{"compound": "monoclinic Ga5P2As2Sb", "space_group": "Cm", "method": "GGA-PBEsol", "volume [Å³ per atom]": 22.6}
{"compound": "Zr4GeC3", "space_group": "P-43m", "method": "PET-MAD-S 1.6 (machine-learned potential)", "volume [Å³ per atom]": 18.8}
{"compound": "cubic In3GaAs4", "space_group": "P-43m", "method": "PBE+D3(BJ)", "volume [Å³ per atom]": 27.6}
{"compound": "tetragonal ScCdGaC2", "space_group": "P-4m2", "method": "MACE-MPA-0 (machine-learned potential)", "volume [Å³ per atom]": 15.9}